Calculations on the gas-phase ion-pair formation e⁻ + Ru(CO)4(thf) → Ru(CO)3(thf)⁻ + CO⁺ + e⁻ (thf: tetrahydrofuran) with r2SCAN-D4//ωB97X-D3(BJ) (remark: not checked against measurements) yield a thermochemical threshold at 0 K of 14.14 eV.
Calculations on CH3CHI adsorbed on Rh(111) with rev-vdW-DF2 (remark: some starts fell apart, so it may be short-lived) yield a shortest H–Rh bond length between adsorbate and surface of 1.81 Å, a shortest I–Rh bond length between adsorbate and surface of 2.69 Å, a longest carbon-hydrogen bond length in the adsorbate of 1.26 Å, a C–C bond length in the adsorbate of 1.41 Å and a d_C–I of the adsorbed species of 2.13 Å.
Calculations on the reaction HfI2* + F* + HI(g) → HfI3* + HF(g) at a top Hf atom (originally bonded to 5 F and 1 O) on amorphous HfO₂ with 6.7 F/nm² (simulation cell with a 1.19 nm² cross-section parallel to the surface) with RPBE//r2SCAN+rVV10 (remark: not checked against measurements; a state may be metastable; one patch of a glass that a learned potential made; the surface is metastable, as it has a lower form) yield a reaction energy of the ligand's uptake of 0.64 eV.
Calculations on the gas-phase ion-pair formation e⁻ + Mn(EtCp)2 → Mn(EtCp)⁺ + EtCp⁻ + e⁻ with B2GP-PLYP-D3(BJ)//ωB97X-D3(BJ) (remark: not checked against measurements; a ground state's spin is unsure) yield a thermochemical threshold at 0 K of 7.73 eV.